DFT results

a regular Si-Si bond near the interface of SiO2 on Si0.5Ge0.5(001) strained to Si, 1.6 Å into the Si0.5Ge0.5 from interface 1, total charge 0, reaction: Si-Si + H2 → Si-H + H-Si by hybrid DFT (HSE06) (remark: one path at one site in one model; the reactants have a lower arrangement; not checked against measurements) → forward activation energy 1.69 eV, energy of reaction (final minus initial state) 0.04 eV
TiO$_{2}$ in its rutile form, (110) film at +2% biaxial strain, space group Ima2 by DFT-LDA (remark: not checked against measurements) → E(strained) − E(stress-free) 38.8 meV per formula unit, mean of the two in-plane principal stresses (tension taken as positive) 9.1 GPa
diamond cubic Si in #227, Tc at an interstitial site, charge 0, spin 1/2, about D2d symmetry, nucleus: Si with 4 Si at 2.36 Å, 6.08 Å from the atom with the most spin, mean of 8 alike by hybrid DFT (HSE06) (remark: sensitive to the k-mesh; the isotropic part lacks core polarization) → ²⁹Si isotropic hf coupling (A$_{xx}$ + A$_{yy}$ + A$_{zz}$)/3 -3.84 MHz, ²⁹Si anisotropic hyperfine parameter b (with A∥ = a + 2b) -0.51 MHz
non-crystalline In–Ga–Zn oxide with [In]:[Ga]:[Zn] = 1:3:2, O atom (bonded to 1 In and 2 Ga at 1.93 to 2.10 Å), defect-free, quenched sample 1 by r²SCAN with semicore states (remark: such values missed their lab check; a learned potential made the glass) → C_Q (e²qQ/h) of ¹⁷O 4.42 MHz
HfO$_{2}$ in #29, complex formed by a substitutional F impurity at the O site and a substitutional Si impurity at the Hf site, in its lowest form at each charge by hybrid DFT (HSE06) (remark: its two charges lie on unlike sites or axes; not checked against measurements) → E(1+/1-) - E$_{VBM}$ 5.01 eV, d(E$_{T}$ − E$_{V}$)/dp, +1/-1 level 15 meV/GPa, pressure dependence of the (+1/-1) level depth below E$_{C}$, d(E$_{C}$ − E$_{T}$)/dP -6 meV/GPa
[WO(C$_{2}$H$_{2}$O$_{3}$)(OH)$_{2}$(H$_{2}$O)](aq), distorted octahedral, singlet, ligand bound by 1 alcohol O and 1 carboxyl O; ligand, in any protonation state: glycolate by B3LYP-D4/C-PCM with no outer waters → length of the O–H bond to the most positive H atom 0.971 angstrom, zero point energy E$_{ZP}$ 261.8 kJ/mol, co-ordination number of the tungsten centre 6
gaseous Hf(OMe)4(PH3), name: tetramethoxo(phosphine)hafnium by r²SCAN-D4//ωB97X-D3(BJ) (remark: not checked against measurements; the ion is at best metastable) → electron affinity (adiabatic) -0.19 eV, anion vertical detachment energy 0.94 eV
GeO$_{2}$ (amorphous), reaction Ge-O + H2O → Ge-OH + H-O of one molecule with one Ge-O bond, at one 1.75 Å bond picked for a low transition state, with the attacked Ge bonded to 4 O, and the leaving O to 2 Ge at an angle of 126° to the bond by PBE0-D3(BJ) on r²SCAN+rVV10 geometries (remark: the same calculation in r2SCAN+rVV10 missed its lab check on reaction energies; a learned potential made the glass) → ΔE$_{rxn}$ (vs. free molecule + empty glass, negative = favourable) -0.66 eV
Cl⁻ production by DEA to gas-phase C$_{2}$H$_{5}$Cl with C$_{2}$H$_{5}$ as the neutral fragment, parent molecule: chloroethane by CCSD(T)//ωB97X-D3(BJ) (remark: not checked against measurements) → minimum energy thermochemically required for the reaction at 0 K 0.03 eV
β-Si3N4 in P63/m, Mg on Si's site next to a vacancy of N, charge 0, spin 1/2, on the N site with 3 Si at a mean 1.73 Å, about Cs symmetry, nucleus: Mg with 3 N at 1.93 to 1.94 Å, part of the defect, 3.2 Å from the atom with the most spin by hybrid DFT (HSE06) (remark: this charge is never the stable one; the isotropic part lacks core polarization) → isotropic part of the ²⁵Mg hyperfine tensor -9.19 MHz, axial component b of the ²⁵Mg hyperfine tensor (A$_{∥}$ = A$_{iso}$ + 2b) -1.57 MHz
amorphous In-Ga-Zn oxide (In:Ga:Zn = 1:3:6), O atom (bonded to 2 Ga and 1 Zn; 3.34 Å from the defect) at interstitial H (charge -1; as a hydroxyl; nearest metals Zn at 2.4 Å, Zn at 2.5 Å, Ga at 2.8 Å, Ga at 2.9 Å and Zn at 2.9 Å) by HSE06 on r²SCAN geometries (remark: such values missed their lab check; a learned potential made the glass; it may ionize in a larger cell; metals trap two of the electrons, and in HSE06 such forms are almost never as stable as charge +1) → C_Q (e²qQ/h) of ¹⁷O 4.94 MHz
tetragonal P42/nmc ZrO$_{2}$ co-doped with La on 6.25% of cation sites and H on 3.12% of anion sites, stress-free, one quasi-random Zr30La2O62H2 cell by r²SCAN+rVV10 → average effective coordination number of H 2.8, mean bond length at H sites 2.135 angstrom
MgAl2O4 spinel in Fd-3m, interstitial F by r²SCAN with HSE06 band edges (remark: a lower state may be missing; a further charge may be stable) → max. stable charge state q 1 e, lower end of the stable charge-state range -1 e
otherwise hydrogen-terminated 4H-SiC(000$\bar{1}$) surface with steps one bilayer high, reaction H2O(g) → OH* + H* (dissociative adsorption; OH goes to the Si atom and H to the C atom) at an atom of a step's edge and a top atom bonded to it (bare Si and bare C), 2.62 nm² cell by rev-vdW-DF2//r²SCAN+rVV10 (remark: not checked against measurements) → adsorption energy before reaction (negative if bound) -0.83 eV, energy change on going from the separated reactants to the product -3.62 eV
isolated As⁰–As⁰ atom pair, lowest electronic state found, relative to the separate atoms by scalar-relativistic ωB97M-V (remark: not checked against measurements) → pair potential V(r) at r = 0.25 Å 11020.5 eV, pair potential V(r) at r = 0.3 Å 7181.1 eV, pair potential V(r) at r = 0.35 Å 4759.4 eV, pair potential V(r) at r = 0.4 Å 3309.4 eV, pair potential V(r) at r = 0.45 Å 2375.7 eV, pair potential V(r) at r = 0.5 Å 1727.2 eV
the reaction CoCp2* + H* → Co(Cp)* + CpH* on Al/Co-terminated CoAl(110) by optB88-vdW//rev-vdW-DF2 (remark: this method puts whole depositions too far uphill; the program warned about an electronic state) → surface reaction energy ΔE, each adsorbate in its own cell -1.46 eV
reaction ZnH(OH)(g) + e⁻ → ZnH(g) + OH⁺(g) + 2e⁻ by ωB97M-V//ωB97X-D3(BJ) (remark: not checked against measurements) → minimum energy thermochemically required for the reaction at 0 K 17.32 eV
AlN (amorphous), reaction Al-N + HCl → Al-Cl + H-N of one molecule with one Al-N bond, at one 1.89 Å bond picked as typical, with the attacked Al bonded to 4 N, and the leaving N to 4 Al at angles of 100°, 121° and 122° to the bond by PBE0-D3(BJ) on r²SCAN+rVV10 geometries (remark: a learned potential made the glass) → calculated E$_{g}$(Γ) before the molecule arrives 4.14 eV
coincidence interface of Cu(111) with bcc Ta(110), matched at 14:10 surface cells, rotated by 10.2°, Ta strained by 3.1% and -2.7% by DFT (r2SCAN) (remark: an idealized interface) → nearest-neighbor Cu-Ta distance across the interface 2.53 angstrom
zincblende InP, substitutional I impurity at the P site, charge +2, no free-carrier scattering, 1e20 defects/cm³ by PBEsol (partly with r²SCAN force constants) + T-matrix and Boltzmann transport (remark: the same calculation in r2SCAN missed its lab check on dopants that give free carriers; the defect's scattering is probably a little low) → k$_{L}$ (T = 200 K) 22.8 W m⁻¹ K⁻¹, k$_{L}$ (T = 400 K) 13.0 W m⁻¹ K⁻¹, k$_{L}$ (T = 600 K) 9.07 W m⁻¹ K⁻¹
step from cyclo[C(C(C)(CH$_{3}$))CHCC(CH$_{2}$)CHCH]* and O* (initial state) to cyclo[C(C(C)(CH$_{3}$))CCC(CH$_{2}$)CHCH]* and OH* (final state) on the Ru(0001) facet by optB88-vdW//rev-vdW-DF2 (remark: the same calculation in rev-vdW-DF2 missed its lab check; the barrier may be too low, as DFT didn't follow the whole path) → activation barrier from reactants adsorbed at infinite separation 1.81 eV
non-crystalline In–Ga–Zn oxide with [In]:[Ga]:[Zn] = 4:2:3, In atom (bonded to 7 O; 3.71 Å from the defect) at an O vacancy holding one H (charge -1; as H on metal; the missing O was bonded to 2 In and 2 Zn; nearest metals Zn at 1.8 Å, Zn at 1.9 Å, In at 2.1 Å, In at 2.5 Å and Zn at 3.6 Å) by HSE06 on r²SCAN geometries (remark: such values missed their lab check, which had only other elements; a learned potential made the glass; it may ionize in a larger cell; metals trap two of the electrons, and in HSE06 such forms are almost never as stable as charge +1) → ¹¹⁵In quadrupolar coupling constant C_Q -103 MHz
Si-terminated TaSi$_{2}$(10$\bar{1}$2) surface with one Si atom at 1.9 Å depth replaced by Ag by RPBE on rescaled rev-vdW-DF2 geometries (remark: the same calculation in rev-vdW-DF2 missed its lab check on pure metals) → reaction energy ΔE for host + Ag(s) → Ag-substituted host + Si(s) 2.53 eV, segregation energy relative to the equivalent site 4.2 Å below the surface (negative if this site is favored) 0.16 eV
gas-phase ion-pair formation e⁻ + SiCl(OMe)2 → Si(OMe)2⁺ + Cl⁻ + e⁻ by ωB97M-V//ωB97X-D3(BJ) (remark: not checked against measurements) → minimum energy thermochemically required for the reaction at 0 K 7.61 eV
gaseous SiH2Me, name: dihydrido(methyl)silicon by B2GP-PLYP-D3(BJ)//ωB97X-D3(BJ) (remark: not checked against measurements) → vertical ionization potential 8.15 eV, adiabatic ionization energy (AIE) 7.28 eV, vertical electron affinity (VEA) 0.46 eV, anion vertical detachment energy 1.51 eV
gas-phase reaction PtMe2(cod) → PtMe(cod) + Me, cod: 1,5-cyclooctadiene by ωB97M-V//PBE0-D3(BJ) (remark: not checked against measurements) → reaction enthalpy for bond cleavage at 298 K 298.7 kJ/mol, Gibbs free energy of reaction at 298 K and 1 bar 246 kJ/mol, Gibbs free energy of reaction at 500 K and 1 bar 209 kJ/mol, Gibbs free energy of reaction at 700 K and 1 bar 174 kJ/mol
gas-phase ion-pair formation e⁻ + CoCp(CO)(NH3) → CoCp(CO)⁻ + NH3⁺ + e⁻ by PBE0-D3(BJ)//ωB97X-D3(BJ) (remark: not checked against measurements; a ground state's spin is unsure) → minimum energy thermochemically required for the reaction at 0 K 9.73 eV
Al(C$_{2}$H$_{5}$)$_{3}$F* decomposition to Al(C$_{2}$H$_{5}$)$_{2}$F* + C$_{2}$H$_{5}$* on an Al-terminated γ-TiAl(110) slab by RPBE//rev-vdW-DF2 → E$_{TS}$ − E$_{IS}$, with the adsorbed reactant as initial state 0.85 eV
non-crystalline In–Ga–Zn oxide with [In]:[Ga]:[Zn] = 1:1:4, Zn atom (bonded to 4 O at 1.91 to 2.00 Å), defect-free, quenched sample 4 by LAK on r²SCAN geometries (remark: such values missed their lab check; a learned potential made the glass) → C_Q(⁶⁷Zn) 23.0 MHz
pair of neutral Si and Br atoms in vacuum, lowest electronic state found, relative to the separate atoms by scalar-relativistic CCSD(T) (remark: not checked against measurements) → pair potential V(r) at r = 0.5 Å 1012.1 eV, pair potential V(r) at r = 0.6 Å 573.4 eV, pair potential V(r) at r = 0.7 Å 335.3 eV, pair potential V(r) at r = 0.8 Å 209.4 eV, pair potential V(r) at r = 0.9 Å 137.8 eV, pair potential V(r) at r = 1 Å 93.26 eV
amorphous In-Ga-Zn oxide (In:Ga:Zn = 1:2:1), O atom (of a hydroxyl; neighbours Ga at 1.85 Å (which has 4 O), In at 2.13 Å (5 O); H at 0.999 Å; 1.0 Å from the defect) at interstitial H (charge -1; as a hydroxyl; nearest metals Ga at 2.5 Å, Ga at 2.6 Å, Ga at 2.6 Å, In at 2.7 Å and Ga at 3.4 Å) by DFT (r2SCAN) (remark: not checked against measurements; a learned potential made the glass; metals trap two of the electrons, and in HSE06 such forms are almost never as stable as charge +1; includes a lasting rearrangement of the glass; without the cell's charged background, about 0.2 eV higher per unit of positive charge; with the core hole its sign may differ) → initial-state contribution to the O 1s binding energy shift from the average over O atoms in the defect-free film 0.47 eV, O 1s binding energy shift in the initial-state approximation, relative to the same atom without the defect 0.90 eV
isolated slab with 6 metal-atom layers built from bulk ferroelectric Pca21 Hf$_{0.5}$Zr$_{0.5}$O$_{2}$ in the (001) orientation, polar axis c, Hf and Zr in alternate planes, 1×2 cell, with 1 × (F⁻ added on the positive face and O replaced by F on the negative face) per 53 Å² cell by r²SCAN+rVV10 (remark: not checked against measurements) → ⟨d$_{M}$–O⟩ for μ_4-O at the negative polar surface 2.23 angstrom, average Bader charge of 4-fold cation-coordinated oxygen at the negatively polarized surface -1.36 e